Relaxed structures from a DFT study of In on Sn's site next to a vacancy of O in SnO (P4/nmm)

They can include metastable forms, forms that only their symmetry keeps from distorting, and reference structures, such as a clean host or a free molecule. Many lattices were held, and may come from another functional. Learned potentials proposed many of the starting structures, and made any amorphous part.

A supercell with the defect (1 In, 59 O and 59 Sn atoms, charge +1), relaxed in r2SCAN:
119
Lattice="-3.8079 -7.6159 9.8774 7.6159 3.8079 9.8774 -7.6159 11.4238 0" pbc="T T T"
Sn -2.855 4.747 1.158
Sn -6.684 8.338 1.277
Sn -0.935 -0.952 3.813
Sn -4.737 2.844 3.777
Sn -0.94 2.869 3.816
Sn -4.774 6.661 3.815
Sn -0.972 6.684 3.786
Sn -4.785 10.474 3.825
O -2.845 -0.95 4.945
O -0.937 0.963 4.949
O -4.766 4.742 4.944
O -0.956 4.791 4.933
O 0.947 -0.955 5.011
O -4.755 0.966 4.965
O 2.844 0.975 4.972
O -2.83 2.86 4.954
O 0.943 2.887 4.975
O -6.668 6.635 4.961
O -2.884 6.667 4.951
O -8.556 8.548 4.953
O -4.786 8.552 4.964
O -0.974 8.563 4.973
O -2.88 10.468 4.965
Sn -2.862 -2.861 6.08
Sn -2.843 0.952 6.108
Sn 0.947 0.966 6.138
Sn -6.686 4.727 6.06
Sn -2.854 4.764 6.103
Sn 0.954 4.796 6.101
Sn -6.674 8.551 6.129
Sn -2.876 8.565 6.12
Sn -2.844 12.379 6.1
In -0.989 14.258 8.51
Sn -8.524 2.875 8.603
Sn -4.804 -0.887 8.72
Sn -0.927 -0.915 8.706
Sn -4.707 2.864 8.696
Sn -0.927 2.868 8.722
Sn 2.857 2.86 8.714
Sn -4.779 6.635 8.729
Sn 2.918 6.603 8.706
Sn -8.632 6.692 8.739
Sn -0.96 6.665 8.709
Sn -4.777 10.474 8.72
Sn -0.938 10.45 8.762
O -6.698 2.883 9.716
O -2.866 -0.893 9.815
O 4.758 2.836 9.813
O 0.977 6.643 9.809
O 2.93 8.492 9.831
O -4.809 -2.766 9.87
O -0.958 -2.81 9.865
O 0.964 -0.949 9.902
O -6.782 -0.834 9.904
O -4.785 0.998 9.914
O -0.924 0.962 9.879
O 2.851 0.955 9.856
O -8.81 1.163 9.865
O -2.83 2.855 9.877
O 0.961 2.88 9.886
O -8.82 4.602 9.876
O -4.764 4.737 9.909
O 6.823 4.712 9.915
O -0.951 4.777 9.869
O 2.887 4.755 9.904
O -6.776 6.567 9.874
O 4.848 6.595 9.91
O -2.871 6.662 9.873
O -4.808 8.523 9.868
O -0.939 8.551 9.922
O -2.86 10.47 9.856
O -0.831 12.324 9.944
O -2.862 -4.652 10.012
O 1.041 10.368 9.989
Sn 0.927 -2.851 11.033
Sn -2.871 -2.713 11.047
Sn -6.72 1.03 11.01
Sn -2.839 0.977 11.029
Sn 0.974 0.963 11.042
Sn 4.789 0.981 10.998
Sn -6.698 4.713 11.005
Sn 4.834 4.678 11.022
Sn -2.837 4.763 11.04
Sn 0.971 4.763 11.024
Sn 0.99 8.444 11.047
Sn -2.874 8.554 11.03
Sn -2.896 -6.447 11.169
Sn 2.85 -0.942 13.635
Sn -0.939 2.843 13.631
Sn -4.755 6.641 13.643
Sn -0.977 6.654 13.618
Sn -0.964 -4.756 13.698
Sn -0.919 -0.952 13.662
Sn -4.778 2.834 13.668
Sn 2.862 2.873 13.665
Sn -0.952 10.472 13.665
O -0.931 -2.856 14.836
O 0.977 -0.959 14.84
O -2.846 -0.934 14.776
O 4.754 -0.929 14.769
O -0.914 0.946 14.806
O 2.85 0.966 14.802
O -2.851 2.813 14.766
O 0.959 2.877 14.822
O -4.766 4.73 14.809
O -0.952 4.752 14.758
O -6.659 6.649 14.8
O -2.865 6.646 14.807
O 0.939 6.66 14.756
O -4.756 8.557 14.762
O -0.962 8.566 14.773
Sn 0.927 4.774 15.935
Sn -2.874 8.559 15.946
Sn 0.99 -2.871 15.964
Sn -2.836 0.949 15.95
Sn 0.967 0.959 15.969
Sn -2.854 4.736 15.956
Sn 2.879 -0.966 18.636
Sn -0.975 2.815 18.597
